Simulation summary

CoAl (cobalt monoaluminide) [Pm-3m, cubic], under [221] uniaxial tensile stress by DFT-PBEsol (remark: the same calculation in r2SCAN missed its lab check; in r2SCAN an instability sets in before the peak) → theoretical tensile strength, taken at the first true-stress peak 30.6 GPa